Calculated properties

| Crystal | Symmetry | System | Functional | Remark | E$_{form}$ [eV] |
|---|---|---|---|---|---|
| intermetallic ScPtAu | I4mm | neutral Au vacancy, 27-atom supercell, elemental reference states | LAK | doubtful: it includes the strain energy of another functional's geometry | 0.94 |
| lanthanum iridium gallium silicide (La$_{2}$Ir$_{4}$GaSi$_{3}$) | P$\bar{4}$m2 | neutral Si vacancy (5-fold site), 30-atom supercell, elemental reference states | BLYP | doubtful: it includes the strain energy of another functional's geometry | 2.52 |
| ordered Ba$_{0.5}$Sr$_{0.5}$TlI$_{3}$ | R3 | neutral antisite Sr on the Tl sublattice (site 2 of 2), 30-atom supercell, elemental reference states | HSE | - | -1.09 |
| ordered Ga$_{0.125}$Al$_{0.875}$As$_{0.5}$Sb$_{0.5}$ | R3 | neutral Al vacancy (site 2 of 3), 32-atom supercell, elemental reference states | SevenNet-0 (machine-learned potential) | - | 1.00 |
| vanadium molybdenum nitride (V$_{3}$Mo$_{5}$N$_{8}$) | P$\bar{3}$m1 | neutral antisite vanadium on the Mo sublattice (site 2 of 3), 32-atom supercell, elemental reference states | PET-OMat-S (machine-learned potential) | - | -1.21 |
| HfTa2TiO8 | Cm | neutral O vacancy (site 7 of 8), 36-atom cell, from the pure elements | HSE | doubtful: it includes the strain energy of another functional's geometry | 6.26 |
| LaYCN$_{2}$O$_{2}$ | P3m1 | neutral La vacancy, 28-atom supercell, elemental reference states | GGA-PBEsol | - | 12.33 |
| calcium bismuth antimonide (Ca$_{8}$BiSb$_{5}$) | I$\bar{4}$ | neutral Ca interstitial, 28-atom supercell, elemental reference states | LDA | doubtful: it includes the strain energy of another functional's geometry | -0.20 |
| ordered Hg$_{0.4}$Zn$_{0.6}$S$_{0.8}$Se$_{0.2}$ | I$\bar{4}$m2 | neutral antisite Zn on the Hg sublattice, 30-atom supercell, elemental reference states | GGA-PBEsol | - | -1.22 |
| Fe2CrCSn | P4/mmm | neutral Fe-on-Cr antisite, 30-atom cell, from the pure elements | HSE | doubtful: it includes the strain energy of another functional's geometry | 0.22 |
| ordered InP$_{0.75}$Sb$_{0.25}$ | R3m | neutral P vacancy (site 3 of 3), 32-atom supercell, elemental reference states | GGA-PBEsol | - | 1.49 |
| barium silver fluoride (BaAgF$_{5}$) | P$\bar{1}$ | neutral F vacancy (site 2 of 5), 28-atom supercell, elemental reference states | r²SCAN | - | 2.12 |
| PtSeTe | C2/m | neutral antisite Te on the Se sublattice (site 2 of 2), 36-atom supercell, elemental reference states | MACE-MPA-0 (machine-learned potential) | doubtful: it includes the strain energy of another functional's geometry | 0.06 |
| intermetallic Ta$_{8}$Pt | I4/mmm | neutral Ta vacancy (14-fold site), tantalum-rich, 27 atoms/cell | rev-vdW-DF2 | doubtful: it includes the strain energy of another functional's geometry | 3.21 |
| intermetallic Ti$_{3}$Mo$_{3}$Al$_{2}$ | R32 | neutral interstitial C, 32-atom supercell, elemental reference states | GGA-PBEsol | - | 0.77 |
| tungsten carbide (W$_{4}$C$_{3}$) | R$\bar{3}$m | neutral W interstitial, carbon-rich, 28 atoms/cell | r²SCAN | doubtful | 10.35 |
| titanium palladium germanide (Ti$_{2}$Pd$_{9}$Ge) | P4/mmm | neutral antisite Ge on the Ti sublattice, 48-atom supercell, elemental reference states | HSE | doubtful: it includes the strain energy of another functional's geometry | 0.58 |
| intermetallic Cu$_{9}$ZnGa$_{2}$ | P4/mmm | neutral Cu vacancy (site 2 of 4), 48-atom supercell, elemental reference states | GAM | doubtful: it includes the strain energy of another functional's geometry | 1.45 |
| TiIr2In | P4/mmm | neutral N interstitial, 32-atom cell, from the pure elements | SOGGA11 | doubtful: it includes the strain energy of another functional's geometry | 0.30 |
| Cd4SnS4Se | R3m | neutral Cd vacancy (site 1 of 4), 30-atom cell, from the pure elements | HSE | doubtful: it includes the strain energy of another functional's geometry | 1.33 |
| potassium magnesium silver sulfide (KMgAgS$_{2}$) | P2/c | neutral S vacancy, 40-atom supercell, elemental reference states | PET-OMat-S (machine-learned potential) | - | 2.70 |
| Ta2NbWSi8 | P2/m | neutral Nb-on-Ta antisite (site 2 of 2), 24-atom cell, from the pure elements | rMS-RPBEl | doubtful: it includes the strain energy of another functional's geometry | -0.19 |
| HgZn$_{6}$S$_{5}$Se$_{2}$ | R3m | neutral S vacancy (site 1 of 5), 42-atom supercell, elemental reference states | MACE-MPA-0+D3(BJ) (machine-learned potential) | - | 3.96 |
| cesium manganese selenide (Cs$_{2}$MnSe$_{2}$) | Ibam | neutral interstitial F, 30-atom supercell, elemental reference states | HSE | not the ground state; doubtful: it includes the strain energy of another functional's geometry | -2.27 |